Simulation summary

We ran r2SCAN meta-GGA on LiInF4 (#60) and found that its mean surface energy of the equilibrium shape is 0.62 J/m², its share of the equilibrium shape on its main form of face is 29 %, its flatness of the equilibrium shape is 1.31, its elongation of the equilibrium shape is 1.16, its sphericity of the equilibrium shape is 0.91 and its formation energy of a 5 nm particle is -2.891 eV per atom. When CrTiO4 (#65) is calculated with r2SCAN meta-GGA, the mean surface energy of the equilibrium shape is 0.83 J/m², the share of the equilibrium shape on its main form of face is 58 %, the flatness of the equilibrium shape is 1.24, the elongation of the equilibrium shape is 1.55, the sphericity of the equilibrium shape is 0.87 and the formation energy of a 5 nm particle is -2.632 eV per atom. When RbNaCu2O4 (Pnma) is calculated with r2SCAN meta-GGA, the mean surface energy of the equilibrium shape is 0.28 J/m², the share of the equilibrium shape on its main form of face is 60 %, the flatness of the equilibrium shape is 1.81, the elongation of the equilibrium shape is 1.96, the sphericity of the equilibrium shape is 0.75 and the formation energy of a 5 nm particle is -1.066 eV per atom. When Ba3O(TeO3)2 (#2) is calculated with r2SCAN meta-GGA, the mean surface energy of the equilibrium shape is 0.22 J/m², the share of the equilibrium shape on its main form of face is 43 %, the flatness of the equilibrium shape is 1.61, the elongation of the equilibrium shape is 1.33, the sphericity of the equilibrium shape is 0.78 and the formation energy of a 5 nm particle is -2.144 eV per atom. When Sr4Pd (Cmmm) is calculated with r2SCAN+rVV10, the mean surface energy of the equilibrium shape is 0.46 J/m², the share of the equilibrium shape on its main form of face is 42 %, the flatness of the equilibrium shape is 1.33, the elongation of the equilibrium shape is 1.21, the sphericity of the equilibrium shape is 0.91 and the formation energy of a 5 nm particle is -0.096 eV per atom. When ZrTaSi2AsS (#129) is calculated with r2SCAN meta-GGA, the mean surface energy of the equilibrium shape is 0.74 J/m², the share of the equilibrium shape on its main form of face is 67 %, the flatness of the equilibrium shape is 4.31, the elongation of the equilibrium shape is 1, the sphericity of the equilibrium shape is 0.66 and the formation energy of a 5 nm particle is -0.804 eV per atom. We ran r2SCAN+rVV10 on CsSc20S22 (#25) and found that its mean surface energy of the equilibrium shape is 0.55 J/m², its share of the equilibrium shape on its main form of face is 63 %, its flatness of the equilibrium shape is 3.08, its elongation of the equilibrium shape is 1.02, its sphericity of the equilibrium shape is 0.71 and its formation energy of a 5 nm particle is -2.036 eV per atom. When SrMgTaN3 (#63) is calculated with r2SCAN meta-GGA, the mean surface energy of the equilibrium shape is 1.09 J/m², the share of the equilibrium shape on its main form of face is 44 %, the flatness of the equilibrium shape is 1.49, the elongation of the equilibrium shape is 1.23, the sphericity of the equilibrium shape is 0.82 and the formation energy of a 5 nm particle is -1.192 eV per atom. We ran r2SCAN meta-GGA on NaLi2In3Rh4F24 (#148) and found that its mean surface energy of the equilibrium shape is 0.61 J/m², its share of the equilibrium shape on its main form of face is 49 %, its flatness of the equilibrium shape is 1.86, its elongation of the equilibrium shape is 1, its sphericity of the equilibrium shape is 0.82 and its formation energy of a 5 nm particle is -2.323 eV per atom. When ZrGeO4 (I41/a) is calculated with r2SCAN meta-GGA, the mean surface energy of the equilibrium shape is 1.41 J/m², the share of the equilibrium shape on its main form of face is 37 %, the flatness of the equilibrium shape is 1.33, the elongation of the equilibrium shape is 1, the sphericity of the equilibrium shape is 0.95 and the formation energy of a 5 nm particle is -2.684 eV per atom. We ran r2SCAN meta-GGA on AlV2O4 (Fd-3m) (face: (2 1 1)) and found that its mean surface energy of the equilibrium shape is 1.98 J/m², its flatness of the equilibrium shape is 1, its elongation of the equilibrium shape is 1, its sphericity of the equilibrium shape is 0.96 and its formation energy of a 5 nm particle is -2.675 eV per atom. When zinc(II) selenide (#58) is calculated with r2SCAN+rVV10, the mean surface energy of the equilibrium shape is 0.55 J/m², the flatness of the equilibrium shape is 1.19, the elongation of the equilibrium shape is 1.46 and the formation energy of a 5 nm particle is -0.708 eV per atom. Measurements on ZnSe (F-43m) find a surface energy of 0.6 J/m² ((110) face, fracture energy, fracture experiments).